Calculated properties

r2SCAN+U predicts that orthorhombic PbBi2Fe2TiO9 (Cmm2) has a conduction-band effective mass along a of 0.73 mₑ, an electron effective mass me* along the c direction of 0.93 mₑ and an effective mass of electrons along the crystallographic b axis of 1.1 mₑ.
r2SCAN meta-GGA gives orthorhombic potassium metazirconate (K2ZrO3) (Pnma) an electron effective mass me* along the c direction of 0.54 mₑ, an effective mass of electrons along the crystallographic b axis of 0.54 mₑ and a conduction-band effective mass along a of 0.57 mₑ.
r2SCAN+rVV10 predicts that orthorhombic Ba3GaBi3 (Cmce) has an electron effective mass me* along the c direction of 0.36 mₑ, a conduction-band effective mass along a of 0.48 mₑ and an effective mass of electrons along the crystallographic b axis of 0.55 mₑ.
r2SCAN+U+rVV10 predicts that trigonal InCrSnF6 (P3m1) has an electron effective mass in the ab plane of 1.7 mₑ and an electron effective mass me* along the c direction of 1.7 mₑ.
r2SCAN+rVV10 predicts that triclinic C15H16ClNO2S (P-1) has an electron effective mass along a direction 28° from [10−1] of 2.5 mₑ, an electron effective mass along a direction 18° from [111] of 3.8 mₑ and a me* at 8° from b of 6.3 mₑ.
r2SCAN+rVV10 gives triclinic C9H22ClNO6 (P-1) a me* at 12° from c of 1.2 mₑ, an electron effective mass along a direction 5° from [1−10] of 2.2 mₑ and an electron effective mass along a direction 18° from [110] of 4.1 mₑ.
r2SCAN+rVV10 gives orthorhombic Gd3NpO4Br4 (Amm2) a conduction-band effective mass along a of 3.5 mₑ, an effective mass of electrons along the crystallographic b axis of 3.8 mₑ and an electron effective mass me* along the c direction of 11 mₑ.
r2SCAN meta-GGA gives rhombohedral Ba2CuO2Cl (R-3m) an electron effective mass in the ab plane of 0.93 mₑ and an electron effective mass me* along the c direction of 7.2 mₑ.
r2SCAN+rVV10 gives monoclinic C12H10Cl2Cu2N2 (P21/c) an effective mass of electrons along the crystallographic b axis of 5.7 mₑ, an electron effective mass along a direction 9° from [10−1] of 11 mₑ and an effective electron mass at 27° to the a* axis of 13 mₑ.
r2SCAN meta-GGA gives orthorhombic CaFeOSe (Cmc21) an electron effective mass me* along the c direction of 2.0 mₑ, a conduction-band effective mass along a of 2.1 mₑ and an effective mass of electrons along the crystallographic b axis of 4.8 mₑ.
r2SCAN+rVV10 predicts that hexagonal zirconium disulphide (ZrS2) (P63mc) has an electron effective mass in the ab plane of 0.53 mₑ and an electron effective mass me* along the c direction of 15 mₑ.
r2SCAN meta-GGA gives monoclinic La2MgTcO6 (C2/m) an effective electron mass at 9° to the a* axis of 2.5 mₑ, a me* at 9° from c of 4.2 mₑ and an effective mass of electrons along the crystallographic b axis of 4.2 mₑ.
r2SCAN meta-GGA gives CrCmOS2 (C2/m) an electron effective mass me* along the c direction of 0.78 mₑ and an effective mass of electrons along the crystallographic b axis of 5.5 mₑ.
r2SCAN+rVV10 gives CsAgBi2O4 (C2/m) an effective mass of electrons along the crystallographic b axis of 0.60 mₑ, a me* at 12° from c of 0.71 mₑ and an effective electron mass at 12° to the a* axis of 1.1 mₑ.
r2SCAN+rVV10 gives orthorhombic InGaSe3 (Cmc21) a conduction-band effective mass along a of 0.14 mₑ, an effective mass of electrons along the crystallographic b axis of 0.17 mₑ and an electron effective mass me* along the c direction of 0.17 mₑ.
r2SCAN+rVV10 gives monoclinic chlorothiodithiazyl chloride (N2S3Cl2) (P21) a me* at 4° from a of 0.67 mₑ, an effective mass of electrons along the crystallographic b axis of 3.0 mₑ and an effective electron mass at 4° to the ab-plane normal of 11 mₑ.
r2SCAN meta-GGA gives tetragonal ZnIn2GeN4 (I-42m) an electron effective mass in the ab plane of 0.099 mₑ and an electron effective mass me* along the c direction of 0.11 mₑ.
r2SCAN meta-GGA gives monoclinic Mg2VN3 (C2/c) an electron effective mass along a direction 10° from [10−1] of 0.65 mₑ, an electron effective mass along a direction 22° from [101] of 1.4 mₑ and an effective mass of electrons along the crystallographic b axis of 3.1 mₑ.
r2SCAN meta-GGA gives monoclinic BiMgF5 (C2/c) an effective mass of electrons along the crystallographic b axis of 0.86 mₑ, a conduction-band effective mass along the bc-plane normal of 1.9 mₑ and an electron effective mass me* along the c direction of 2.2 mₑ.
r2SCAN meta-GGA predicts that LiMnPuO6 (P-31c) has an electron effective mass in the ab plane of 5.9 mₑ and an electron effective mass me* along the c direction of 19 mₑ.
r2SCAN+U+rVV10 predicts that triclinic vanadium trichloride (VCl3) (P-1) has an electron effective mass along a direction 4° from [10−1] of 6.6 mₑ, a me* at 16° from the (010) plane normal of 20 mₑ and an electron effective mass along a direction 4° from [111] of 46 mₑ.
r2SCAN meta-GGA gives orthorhombic Ca5Ga6O14 (Cmc21) a conduction-band effective mass along a of 0.38 mₑ, an effective mass of electrons along the crystallographic b axis of 0.40 mₑ and an electron effective mass me* along the c direction of 0.43 mₑ.
r2SCAN meta-GGA predicts that triclinic CaPuO2(SeO3)2 (P-1) has a me* at 19° from b of 16 mₑ and an electron effective mass along a direction 9° from [111] of 42 mₑ.
r2SCAN+rVV10 predicts that orthorhombic OsSe2Cl12 (Fdd2) has an effective mass of electrons along the crystallographic b axis of 7.8 mₑ and a conduction-band effective mass along a of 9.2 mₑ.